InN4ScY2 in #166 was studied in DFT-r2SCAN, where its single-crystal elastic constant C13 equals 90.44 GPa, its single-crystal elastic constant C33 equals 352.7 GPa and its single-crystal elastic constant C44 equals 97.13 GPa.
AlCu in Pmmn was studied in DFT-PBE (remark: doubtful), where its ⟨vF⟩ equals 7.985 10⁵ m/s.